formula	space group	system	method	remark	result
triclinic C9H8O4S	#2	small electron polaron	r²SCAN+rVV10	-	E_ST 0.32 eV; depth of the level below the bottom of the conduction band 0.92 eV; structural distortion energy ΔE_dist 0.60 eV; hopping energy barrier E_hop 0.32 eV
monoclinic Ag2Al2SSe3	#5	(001) face, terminated by Ag over Se, from the bulk band edges	r²SCAN	-	electron affinity 3.90 eV
Ba2TiO4	P21/c	(010) surface, ending in half a plane of Ba2O2 over Ba, 2 O, Ti, O, O, Ti, 2 O, Ba and Ba2O2, from the bulk band edges	HSE	-	ionization potential 5.18 eV
wurtzite GaN	#186	defect pair of Cd at the Ga position and P at the N position	r²SCAN	Cd_Ga–P_N can rearrange into a lower defect	acceptor level (−/0) above E_v 0.89 eV
triclinic BaO8V3	#2	(102) face, terminated by a half-occupied layer of O over O, from the bulk band edges	HSE	-	electron affinity 5.12 eV
cubic Ba2O6SeSr	#225	Ho at the Sr position, under the most favorable growth conditions for the defect	r²SCAN with HSE06 band edges	-	E_form (E_F at midgap) 0.75 eV
monoclinic MoO7TeZn2	#4	Tm at the Te position	DD-RSH-CAM	4f levels left out	triple donor level (2+/3+) above E_v 1.63 eV; triple donor level (2+/3+) below E_c 4.54 eV; double donor level (+/2+) above E_v 2.46 eV; double donor level (+/2+) below E_c 3.70 eV; transition level (−/+) above E_v 3.07 eV; transition level (−/+) below E_c 3.09 eV
CsHg5Cl11	C2/m	(11-1) surface, ending in half a plane of CsCl2 over Cl, from the bulk band edges	r²SCAN+rVV10	-	electron affinity 3.95 eV
monoclinic HfO2	P21/c	interstitial Al, in the growth that favours it most	r²SCAN with HSE06 band edges	further charges may be stable	defect formation energy ΔH_D,q (q = +3, E_F = E_V) -8.44 eV; defect formation energy ΔH_D,q (q = +2, E_F = E_V) -3.92 eV; defect formation energy ΔH_D,q (q = +1, E_F = E_V) 0.27 eV
orthorhombic In7K2Sr	#63	(100) face, terminated by In7K2Sr over In7K2Sr	r²SCAN	-	E_surf 0.54 J m⁻²
Janus SnSeS	P3m1	S vacancy	HSE	further charges may be stable	transition level (0/2+) above E_v 0.93 eV; transition level (0/2+) below E_c 0.70 eV
tetragonal AlIn2Sb3	#119	(001) face, terminated by a half-occupied layer of In over Sb and Al, from the bulk band edges	HSE	-	ionization potential 4.64 eV
tetragonal rutile O2Sn	-	C at the O position, under the most favorable growth conditions for the defect	r²SCAN with HSE06 band edges	-	defect formation energy ΔH_D,q (q = +4, E_F = E_V) -2.90 eV
monoclinic FePSe	#14	(100) face, terminated by Se over Fe, from the bulk band edges	HSE	-	electron affinity 5.08 eV
monoclinic Mg2SeTe	#8	Li at the Mg position, site 2a: 0.75 0 0.21	r²SCAN+rVV10 with HSE06 band edges	further charges may be stable	ZPL of the conduction-band-to-defect transition (initial charge state 0) 2.22 eV; Franck-Condon shift d_FC for capture of an electron by a center of charge 0 0.69 eV; mean energy of the phonons coupled to electron capture by a center of charge 0 22 meV; S (Huang–Rhys, lower bound) for e⁻ capture at q = 0 30.6; classical activation energy for non-radiative electron capture by a centre of charge 0 0.86 eV; luminescence band maximum for radiative capture of an electron by the defect with charge 0 1.53 eV
beta-CdP2	#96	P vacancy, Wyck. 8b, frac. coords. 0.02 0.02 0.63	HSE	further charges may be stable	donor level (0/+) above E_v 0.90 eV; donor level (0/+) below E_c 1.24 eV; acceptor level (−/0) above E_v 1.09 eV; acceptor level (−/0) below E_c 1.05 eV
orthorhombic KP	#19	(001) face, terminated by K over P	r²SCAN+rVV10	The ionisation energy lies outside the usual range, so it may be wrong	outward relaxation of surface K atoms relative to the slab center -0.12 Å
LaTiSbO6	P-31c	(10-10) surface, ending in half a plane of La2O4 over TiSb	r²SCAN	-	E_surf 1.31 J m⁻²
Sr4Hf1.143Ti1.857O10	#139	random-alloy phase	r²SCAN	-	average nearest-neighbor distance d(Hf–O) 2.06 Å; average nearest-neighbor distance d(Ti–O) 1.97 Å
Cu2As	P4/nmm	-	r²SCAN	-	ΔH_f 0.01 eV/atom
trigonal MoNiP8	#163	(10-10) face, terminated by MoP4 over MoP4	r²SCAN	-	vacuum work function 4.98 eV
4H-CSi	-	defect pair of a F interstitial and a F interstitial	r²SCAN	the host may rearrange around F_i–F_i(+2)	E_b for F_i⁺ + F_i⁺ -> (F_i-F_i)²⁺ (> 0 is attractive) 1.57 eV
rhombohedral F6PdZn	#148	Tb at the Pd position	r²SCAN with HSE06 band edges	further charges may be stable	ZPL of the conduction-band-to-defect transition (initial charge state 0) 2.73 eV; Franck-Condon shift d_FC for capture of an electron by a center of charge 0 1.20 eV; mean energy of the phonons coupled to electron capture by a center of charge 0 31 meV; S (Huang–Rhys, lower bound) for e⁻ capture at q = 0 38.4; classical activation energy for non-radiative electron capture by a centre of charge 0 0.49 eV; luminescence band maximum for radiative capture of an electron by the defect with charge 0 1.54 eV
BaAl2Si2	I4/mmm	(101) surface, ending in half a plane of Ba over Al	r²SCAN	-	isotropic surface stress f (tensile positive) 0.0 N/m
chalcopyrite AgGaSe2	-	(110) face, terminated by Se over AgGa	r²SCAN	-	isotropic surface stress f (tensile positive) 0.7 N/m
Rb2GeS3	C2/m	F on S's site, site 4i at 0.39 0 0.59, in the growth that favours it most	r²SCAN+rVV10 with HSE06 band edges	-	E_form (E_F at midgap) 0.75 eV
orthorhombic Ba2PdS3	#71	(001) face, terminated by S over Ba	r²SCAN+rVV10	-	vacuum work function 4.01 eV
delta-Al3Pd2	-	(0001) face, terminated by Al over Pd	r²SCAN	-	outward relaxation of surface Al atoms relative to the slab center -0.09 Å
SnSeTe (90% Te)	#62	random-alloy phase	r²SCAN+rVV10	-	ΔH_f -0.29 eV/atom
chalcopyrite BCuS2	-	(103) face, terminated by S over B, from the bulk band edges	r²SCAN	-	ionization potential 6.14 eV
cubic Bi12GeO20	#197	(110) face, terminated by a half-occupied layer of Bi over 3 O, from the bulk band edges	r²SCAN	-	ionization potential 5.71 eV
monoclinic Ba6S2SeTe3	#12	F at the Se position, under the most favorable growth conditions for the defect	r²SCAN+rVV10 with HSE06 band edges	-	defect formation energy ΔH_D,q (q = +1, E_F = E_V) -1.30 eV; defect formation energy ΔH_D,q (q = 0, E_F = E_V) 1.01 eV